Calculated properties

crystal & space group & system & method & result \\
\hline
YB3O6 & P-1, triclinic & temperature: 300 & PET-MAD, anharmonic (SCPH), at 300 K, on a structure that the potential relaxed and DFT didn't & volume at 300 K by SCPH in a learned potential 9.88 Å³ per atom \\
Ti2Fe3SiO10 & P1, triclinic & - & r2SCAN+U & largest atomic moment 3.98 μB; magnetisation 0.00 T; lead of parallel spins over the best other order -39 meV per magnetic atom \\